Computed values

r²SCAN predicts that rhombohedral LuInSe₂ [R3m] has a formation energy of -1.43 eV per atom. r²SCAN+SOC gives orthorhombic Mg₂PtPd₃ [Cmmm] a formation energy of -0.58 eV per atom. r²SCAN+D3(BJ) predicts that monoclinic LiAgSiSSe₂ [P2₁] (remark: doubtful: it includes the strain energy of another functional's geometry) has a formation energy of -0.72 eV per atom. r²SCAN+D3(BJ) predicts that monoclinic GeF₄ [C2/c] has a theoretical band gap of 6.59 eV.